DFT results

Q: What does HSE give for the As–H complex (As_N–H_i) in hexagonal gallium(III) nitride (charge 0, spin 1/2, about Cs symmetry, nucleus: N with 4 Ga at 1.94 to 1.95 Å, 4.82 Å from the atom with the most spin, mean of 2 alike) (remark: this charge is never the stable one)?
A: The smallest-magnitude principal value of the ¹⁴N hyperfine tensor is 3.07 MHz, the nitrogen-14 hyperfine interaction tensor eigenvalue with the middle absolute value is 3.08 MHz, the ¹⁴N hyperfine A-tensor eigenvalue with the largest absolute value is 3.65 MHz and the part of the ¹⁴N hyperfine constant a_iso due to core-electron spin polarization is -0.12 MHz.

Q: What does HSE give for the Mg–Mg complex (Mg_B–Mg_B) in cubic boron nitride (F-43m) (charge 0, spin 1, about C2v symmetry, nucleus: N with 4 B at 1.54 to 1.58 Å, 2.38 Å from the atom with the most spin, mean of 4 alike) (remark: probably depends on the cell's size)?
A: The smallest-magnitude principal value of the ¹⁴N hyperfine tensor is 0.46 MHz, the nitrogen-14 hyperfine interaction tensor eigenvalue with the middle absolute value is 0.65 MHz, the ¹⁴N hyperfine A-tensor eigenvalue with the largest absolute value is 4.31 MHz and the part of the ¹⁴N hyperfine constant a_iso due to core-electron spin polarization is -1.22 MHz.

Task: estimate the HSE result for Zr on Al's site in wurtzite AlN (P63mc) (charge -1, spin 1, about C3v symmetry, nucleus: N with 4 Al at 1.92 to 1.93 Å and 1 Zr at 2.66 Å, 2.66 Å from the atom with the most spin).
Answer: smallest-magnitude principal value of the ¹⁴N hyperfine tensor -0.47 MHz, nitrogen-14 hyperfine interaction tensor eigenvalue with the middle absolute value -0.47 MHz, ¹⁴N hyperfine A-tensor eigenvalue with the largest absolute value -2.69 MHz and part of the ¹⁴N hyperfine constant a_iso due to core-electron spin polarization -0.37 MHz

Q: What does HSE give for the Ge–P complex (Ge_Si–P_Si) in β-silicon nitride (charge 0, spin 1/2, about C1 symmetry, nucleus: N with 2 Si at 1.70 to 1.71 Å and 1 Ge at 1.86 Å, 1.86 Å from the atom with the most spin) (remark: this charge is never the stable one)?
A: The smallest-magnitude principal value of the ¹⁴N hyperfine tensor is 13.8 MHz, the nitrogen-14 hyperfine interaction tensor eigenvalue with the middle absolute value is 14.0 MHz, the ¹⁴N hyperfine A-tensor eigenvalue with the largest absolute value is 18.1 MHz and the part of the ¹⁴N hyperfine constant a_iso due to core-electron spin polarization is -0.84 MHz.